At the r2SCAN+rVV10 level, the (111) GaIn₃Pt₄Nb₄ surface in P4̄3m, cubic (remark: may be polar) shows a γ_surf of 2.04 J/m2.

According to RPBE, the (221) Ga₂Cu₉Pt₄Ir surface in P4/mmm, tetragonal has a ΔE_C (RPBE) of 2.28 eV.

At the r2SCAN+rVV10 level, Sn₃NiAs₄ in I4̄2m, tetragonal shows a ρ of 5.77 g/cc, a decomposition energy ΔEd (compound minus competing phases) of 79 meV atom⁻¹, an atomization energy per atom of 3.53 eV per atom and a DOS at the Fermi level of 0.13 per eV per atom.

According to r2SCAN, ordered In₀.₂₅Ga₀.₇₅S in R3m, rhombohedral (spin-restricted) has a calculated minimum direct band gap of 1.93 eV.

According to r2SCAN+rVV10, AgNa₇Si₈O₈N₈ in P1, triclinic has a bulk modulus B of 120 GPa.

According to r2SCAN+U+V, Pd₇SrClF₁₅ in R3, rhombohedral (element: Pd) has a mean Hubbard parameter U from r2SCAN linear-response calculations of 4.64 eV and a metal–ligand ⟨V⟩ (LR, r2SCAN) of 1.03 eV.

According to HSE06, ZnPb₂SeF₄ in Pmn2₁, orthorhombic has a calculated minimum direct band gap of 3.15 eV and a calculated band-gap energy (incl. SOC) of 3.00 eV.

At the r2SCAN+rVV10 level, Sn₃CaNaGeAs₄ in R3̄m, rhombohedral shows an elongation of the equilibrium crystal habit of 1, a Wulff shape flatness of 1.49, a proportion of the equilibrium particle surface occupied by the dominant facet type of 44 %, an average surface energy γ_avg of the Wulff particle of 0.42 J/m2, a ΔEf (5 nm particle) of -0.346 eV per atom and a Wadell sphericity of the Wulff polyhedron of 0.86.

According to HSE06+D3, AlGaO₃ in R3̄, rhombohedral has a volume per atom of 8.9 Å³ per atom.

At the r2SCAN level, CuPd₆Ni₃₅Ta₁₄ in Pm, monoclinic shows a ρ of 12.50 g/cc, a decomposition energy ΔEd (compound minus competing phases) of 38 meV atom⁻¹, an atomization energy per atom of 5.72 eV per atom and a DOS at the Fermi level of 0.35 per eV per atom.

According to r2SCAN+rVV10, Bi7Te5 in P-3m1 has a formation energy per atom of -0.16 eV per atom.

At the r2SCAN level, VCoCuO₆ in P2₁, monoclinic shows a formation energy per atom of -1.41 eV per atom.

According to r2SCAN, CaYMnNbO6 in Pc has a formation energy per atom of -3.12 eV per atom.

According to r2SCAN+rVV10, Pb₈Ca₃Sr₃S₁₄ in Pm, monoclinic has a net magnetization of 0.00 μB per atom.

According to r2SCAN+rVV10, GaBeAgTe₃ in P2₁2₁2₁, orthorhombic has a net magnetization of 0.00 μB per atom.

At the r2SCAN level, the (112) Tc₄NbTi₃ surface in I4/mmm, tetragonal shows a workfunction of 3.98 eV.

At the r2SCAN level, molybdenum(IV) oxide in Pnma, orthorhombic shows a calculated minimum direct band gap of 0.83 eV.

At the rev-vdW-DF2 level, platinum diarsenide in Pa3̄, cubic shows a calculated minimum direct band gap of 0.81 eV.

At the r2SCAN level, Th3AsSe2 in Immm shows a volume per atom of 26.6 Å³ per atom.

According to r2SCAN, Rh₃FeMn₂Sb₂ in P4̄m2, tetragonal has a net magnetization of 1.38 μB per atom.

At the r2SCAN level, the (100) LiNaO surface in Pnma, orthorhombic shows a γ_surf of 0.68 J/m2.

At the r2SCAN level, Ti2NbAu2B4 in C2/m (remark: with spin-orbit coupling) shows a decomposition energy ΔEd (compound minus competing phases) of 81 meV atom⁻¹.

According to r2SCAN+rVV10, Sr12Ca4BiAs3Te10 in Pm has a ρ of 4.55 g/cc, a decomposition energy ΔEd (compound minus competing phases) of 40 meV atom⁻¹ and an atomization energy per atom of 4.06 eV per atom.

At the r2SCAN level, Zr2Ti6N7 in Fm-3m shows a ρ of 5.72 g/cc, a decomposition energy ΔEd (compound minus competing phases) of 79 meV atom⁻¹, an atomization energy per atom of 6.67 eV per atom and a DOS at the Fermi level of 0.58 per eV per atom.

At the r2SCAN level, LaCa₅Ge₃ in Imm2, orthorhombic shows a ρ of 3.31 g/cc, a decomposition energy ΔEd (compound minus competing phases) of 34 meV atom⁻¹, an atomization energy per atom of 3.59 eV per atom and a DOS at the Fermi level of 0.49 per eV per atom.

At the r2SCAN level, AuIn15Sn16O56 in R-3m shows a calculated bandgap of 0.76 eV.

According to r2SCAN, the (001) MoY₆LaSi₈O₂₈ surface in P1, triclinic has a γ_surf of 1.06 J/m2.

According to r2SCAN+U, hexagonal YFO in P6₃cm, hexagonal has a ρ of 5.11 g/cc and a decomposition energy ΔEd (compound minus competing phases) of 25 meV atom⁻¹. When YFeO3 (perovskite, Pnma) is measured, the density is 5.667 g/cm³ (from unit-cell volume).

At the r2SCAN+rVV10, with faces that a learned potential relaxed and DFT didn't level, Mg₄SrTe₅ in P2₁3, cubic shows an E_form of a 5 nm particle from MLFF-relaxed slabs not re-relaxed in DFT of -1.040 eV per atom.

According to r2SCAN+rVV10, the (100) AlCd₂RbTe₄ surface in I4̄2m, tetragonal has an ionization potential (IP) of 5.48 eV.

At the r2SCAN level, ReV₃Hf₂ in P6₃/mmc, hexagonal shows a shear modulus G of 46.4 GPa and a Young's modulus E of 129 GPa.

According to r2SCAN, In₂La₄KN₃ in P2₁/m, monoclinic has a formation energy per atom of -1.01 eV per atom.